Computed values

Formula & Symmetry & Functional & Highest zone-center phonon frequency of the computed cell [cm-1] & ν (Hill average) & Polycrystalline P-wave velocity [km/s] & Isotropic aggregate VS [km/s] & θD from elastic constants [K] & lab value \\
\hline
rock-salt VC & Fm3̄m, #225 & GGA-PBEsol & 655.1 & 0.219 & 10.28 & 6.165 & 985.8 & Poisson's ratio = 0.22 (cubic) \\